formula & space group & case & method & remark & result \\
\hline
ReSi & P213 & - & r2SCAN & - & electronic DOS in a window of about ±0.2 eV centered on the Fermi energy 0.615 states/eV per atom \\
Ca3Sn & Pm-3m & - & PBEsol+D3(BJ) & - & electronic DOS in a window of about ±0.2 eV centered on the Fermi energy 0.527 states/eV per atom \\
Ca3OZn & Pm-3m & - & HSE06 & - & electronic DOS in a window of about ±0.2 eV centered on the Fermi energy 0.440 states/eV per atom \\
BaCu2 & P6/mmm & - & LDA & - & electronic DOS in a window of about ±0.2 eV centered on the Fermi energy 0.431 states/eV per atom; avg. Fermi velocity vF 5.554 10⁵ m/s; polycrystalline shear modulus in the Voigt-Reuss-Hill approximation 24.54 GPa; aggregate Young's modulus Y (VRH) 63.79 GPa; C11 89.66 GPa; C12 41.59 GPa \\
Al3V2 & C2/m & - & PBEsol & - & electronic DOS in a window of about ±0.2 eV centered on the Fermi energy 0.402 states/eV per atom; polycrystalline shear modulus in the Voigt-Reuss-Hill approximation 90.37 GPa; aggregate Young's modulus Y (VRH) 222.0 GPa; directionally averaged bare plasma frequency 3.494 eV; mean ρ0 × λ over crystal directions 18.41 10⁻¹⁶ Ω m²; Voigt-Reuss-Hill Poisson ratio ν_VRH 0.228 \\
PtSSe5Ti2 & P3m1 & at 4 GPa & MN15-L & - & electronic DOS in a window of about ±0.2 eV centered on the Fermi energy 0.176 states/eV per atom \\
Co3LaPd2 & Cmmm & -1% uniaxial strain along [010] & HISS & - & electronic DOS in a window of about ±0.2 eV centered on the Fermi energy 0.287 states/eV per atom; electron spin polarization in an energy window around EF -7.96 %; max. atomic spin moment ms 2.265 μ_B; elastic strain energy 0.707 meV atom⁻¹; uniaxial stress σ (positive in tension) -1.335 GPa \\
TaZr & P4/nmm & - & HSE03 & - & electronic DOS in a window of about ±0.2 eV centered on the Fermi energy 1.105 states/eV per atom; avg. Fermi velocity vF 4.088 10⁵ m/s; polycrystalline shear modulus in the Voigt-Reuss-Hill approximation 52.50 GPa; aggregate Young's modulus Y (VRH) 137.9 GPa; C11 199.0 GPa; C12 84.77 GPa \\
GeNbSiTa & Pmm2 & - & r²SCAN-L & - & electronic DOS in a window of about ±0.2 eV centered on the Fermi energy 0.418 states/eV per atom; avg. Fermi velocity vF 6.132 10⁵ m/s \\
Mg4Bi & P-3m1 & - & BEEF-vdW & doubtful & electronic DOS in a window of about ±0.2 eV centered on the Fermi energy 0.475 states/eV per atom \\
Cu4InSc & F-43m & - & MS0 & - & electronic DOS in a window of about ±0.2 eV centered on the Fermi energy 0.097 states/eV per atom \\
IrPtW2 & Cmmm & - & HSE06 & - & electronic DOS in a window of about ±0.2 eV centered on the Fermi energy 0.441 states/eV per atom; avg. Fermi velocity vF 6.342 10⁵ m/s \\
La2Mg2Pd & I4/mmm & +3% biaxial strain in the (001) plane & HSE06 & doubtful & electronic DOS in a window of about ±0.2 eV centered on the Fermi energy 0.625 states/eV per atom \\
β-elemental tin & - & -3.6% uniaxial strain along [100], other dimensions held & HSE12s & - & electronic DOS in a window of about ±0.2 eV centered on the Fermi energy 0.389 states/eV per atom; avg. Fermi velocity vF 14.76 10⁵ m/s; uniaxial stress σ (positive in tension) -3.211 GPa \\
AuTa4 & I4/m & +2% biaxial strain in the (110) plane & vdW-DF2 & - & electronic DOS in a window of about ±0.2 eV centered on the Fermi energy 0.884 states/eV per atom; elastic strain energy 10.19 meV atom⁻¹; direction-averaged in-plane stress σip (positive for tension) 4.019 GPa \\
Ba2LaO6Zr & C2/m & at 4 GPa & HSE06 & - & electronic DOS in a window of about ±0.2 eV centered on the Fermi energy 0.783 states/eV per atom \\